Calculated properties

amorphous SiO2 with 4.1 OH per nm², etch step (*O)3SiF + HF(g) + MeOH(g) → (*O)2SiF2 + *OH + CH3OH(g) (HF breaking the Si-O back bond, with MeOH as the proton's relay), at the Si that starts bonded to F at 1.58, O at 1.60, O at 1.61 and O at 1.63 Å, whose 1.63 Å bond breaks, 1.45 nm² cell / RPBE//r²SCAN+rVV10 (remark: not checked against measurements; one patch of a glass that a learned potential made; one site of one small amorphous model; the reference surface relaxed to a lower form; the surface is metastable, as it has a lower form) / E(slab with both reactants co-adsorbed) − E(slab) − ΣE(isolated molecules): -0.39 eV / E_rxn (non-interacting products minus non-interacting reactants): -1.24 eV / reaction energy from separated reactants to adsorbed products: -1.43 eV / E_des of the gaseous product: 0.19 eV